Calculated properties

Within PET-MAD-S 1.6 (machine-learned potential), monoclinic In2Ag3Au4 in C2/m, monoclinic is found to have a formation enthalpy of -0.11 eV/atom.
Within MACE-MPA-0 (machine-learned potential), monoclinic Rh3Ru3Ta2 in Pm, monoclinic is found to have a formation enthalpy of -0.40 eV/atom.